{"compound": "tetragonal TiMgO3", "space_group": "P4mm, tetragonal", "system": "at 15 GPa", "method": "PBE+U", "electron effective mass [electron masses]": 0.45}
{"compound": "In4Ga3BN8", "space_group": "Pm", "method": "GGA-PBE", "electron effective mass [electron masses]": 0.07}
{"compound": "orthorhombic MgGeN2", "system": "+2% [010] uniaxial strain", "method": "GGA-PBE", "electron effective mass [electron masses]": 0.24}
{"compound": "PtZrS2Se2", "system": "2D sheet, isotropic in-plane strain of -0.75%", "method": "GFN1-xTB (tight binding)", "remark": "doubtful: the cells may differ in a second way, such as a distortion that only some of them made, so their differences needn't come from the stated change", "electron effective mass [electron masses]": 0.82}
{"compound": "trigonal ScGe2SbTe5", "space_group": "P3m1, trigonal", "system": "(0001) in-plane biaxial strain of -2.4%", "method": "rVV10", "electron effective mass [electron masses]": 0.95}
{"compound": "rhombohedral ZrMnO3", "space_group": "R-3, rhombohedral", "system": "-1.6% [1-100] uniaxial strain", "method": "GGA-PBEsol", "remark": "doubtful", "electron effective mass [electron masses]": 2.20}
{"compound": "BaSrZr2O6", "space_group": "P4/mmm", "system": "at 6 GPa", "method": "GGA-PBE", "electron effective mass [electron masses]": 0.49}
{"compound": "defect chalcopyrite Ga2ZnSe4", "system": "(001) in-plane biaxial strain of -2%", "method": "r²SCAN", "electron effective mass [electron masses]": 0.17}